First-principles data

Fe4CoGa (P4/mmm) by DFT-PBEsol -> transverse wave speed cT in a polycrystalline solid 3.004 km/s, Debye temperature ΘD from the average sound velocity 446.6 K
ScTe(11-20) slab (P6_3/mmc), film 10.2 angstroms in thickness by DFT-HSE06 -> calculated band-gap energy 0.00 eV
In5GaTeSe5 (Cm), freestanding sheet, 1 layer thick by rVV10 -> cleavage energy Ecl 0.32 J/m²
Pd5NiGeSi2 (Amm2) by DFT-r2SCAN -> formation energy from the elements -0.58 eV per atom
CeTeCl(100) slab (P4/nmm), film 4.4 angstroms in thickness by DFT-PBEsol -> maximum site-projected spin moment 0.991 Bohr magnetons
ScCoAl5 (P4/mmm), neutral Al_Sc center, supercell size: 28 atoms, reference: pure elements by DFT (LDA) (remark: doubtful: it includes the strain energy of another functional's geometry) -> energy of formation 3.12 eV
LaPd6Te2 (I4mm), (100) surface, 4.1 Å film by DFT-PBEsol -> workfunction 4.08 eV
NaHgPO4 (Cmcm) by DFT-r2SCAN -> a-axis length 5.858 angstrom, lattice parameter b 9.396 angstrom, cell parameter along the c axis 6.463 angstrom
Y2RhNi3Ga4 (C222), Hg_Ga center (site 1 of 3), site fraction 1/12 by DFT-PBEsol -> DOS within ~0.4 eV of EF 0.603 states/eV per atom
Sc2InN3 (C2/c), (010) surface, 14.4 Å film by GAM (remark: doubtful: it includes the strain energy of another functional's geometry) -> surface energy per unit area 1.72 J/m²
CaMgGe (P4/nmm), P_Ge center, site fraction 1/8 by r2SCAN+D3(BJ) (remark: doubtful: the moment doesn't fit the electron count, so bands are partly filled on this k-mesh) -> net spin magnetic moment per cell 0.898 Bohr magnetons, maximum site-projected spin moment 0.057 Bohr magnetons
SnBiSbTe4 (P2/m), freestanding sheet, 2-layer slab by LAK (remark: doubtful: the k-points may have missed a band edge, or a crossing of bands) -> conduction-band effective mass 0.10 m0